Computed values

compound & symmetry & case & method & remark & result & experimental value \\
\hline
weberite strontium pyroantimonate & - & - & HSE & - & calculated widest DOS gap near the Fermi level E$_{F}$ 3.401 eV; calculated E$_{LUMO}$ − E$_{HOMO}$ 3.401 eV & band gap = 4.0 eV (weberite) \\
Rh$_{2}$In$_{3}$(0001) & P$\bar{3}$m1, #164 & film thickness 21.9 Å & HSE & - & calculated energy band gap 0.00 eV & - \\
β-YDS & C2/m, #12 & Sr$_{\mathrm{Y}}$ center, 1 in every 6 substituted & HSE & - & calculated widest DOS gap near the Fermi level E$_{F}$ 5.812 eV; calculated E$_{LUMO}$ − E$_{HOMO}$ 0.402 eV; net spin magnetization integrated over the cell 1 Bohr magnetons; maximum local spin moment 0.292 Bohr magnetons & - \\
La5AuSn2 & Pbam & - & r²SCAN & - & atomic volume 33.2 Å3/atom & - \\
Zr$_{2}$TiS$_{2}$Se$_{4}$ & P3m1, #156 & Ta$_{\mathrm{Zr}}$ center (next to 6 Se), 1 in every 8 substituted & rVV10 & - & density of electronic states g(E) within roughly 0.4 eV on either side of the Fermi level 0.370 states/eV per atom & - \\
Hf$_{2}$RhAu$_{3}$(110) & P4mm, #99 & film thickness 7.4 Å & r²SCAN & - & γ$_{surf}$ 1.47 J/m2 & - \\
lanthanum platinum borocarbide(100) & I4/mmm, #139 & film thickness 3.8 Å & r²SCAN & - & work function 3.90 eV & - \\
ordered Cd$_{0.25}$Zn$_{0.75}$Se$_{0.75}$Te$_{0.25}$(11$\bar{2}$0) & P3m1, #156 & film thickness 10.3 Å & HISS & doubtful: it includes the strain energy of another functional's geometry & γ$_{surf}$ 0.19 J/m2 & - \\
Li4TeO5 & P-1 & - & TASK & - & calculated widest DOS gap near the Fermi level E$_{F}$ 4.643 eV; calculated E$_{LUMO}$ − E$_{HOMO}$ 4.643 eV & - \\
K$_{2}$MnCl$_{4}$Br$_{2}$(101) & I4/mmm, #139 & film thickness 17.0 Å & HISS & - & maximum local spin moment 3.469 Bohr magnetons & - \\
Mg$_{3}$TaPd$_{4}$(110) & P4/mmm, #123 & film thickness 6.2 Å & HSE12s & - & density of electronic states g(E) within roughly 0.2 eV on either side of the Fermi level 0.378 states/eV per atom & - \\
W2VReS8 & Pmm2 & neutral S interstitial, 24-atom cell, from the pure elements & r2SCAN+D3(BJ) & doubtful: the cells may differ in a second way, such as a distortion that only some of them made, so their differences needn't come from the stated change & defect formation enthalpy ΔH$_{f}$ 2.53 eV & - \\